First-principles data

compound & space group & method & stiffness matrix element C33 [GPa] & stiffness matrix element C44 [GPa] & Poisson's ratio νH in the Hill approximation & longitudinal wave speed cL in a polycrystal [km s⁻¹] & transverse sound velocity vt of the polycrystalline aggregate [km s⁻¹] & Debye temperature from elastic wave velocities [K] \\
\hline
Ti5InAl4 & P4/mmm & PBEsol & 165.4 & 108.6 & 0.258 & 6.669 & 3.809 & 497.0 \\
HfMoC & No. 157 & PBEsol & 422.7 & 128.3 & 0.274 & 6.009 & 3.351 & 463.9 \\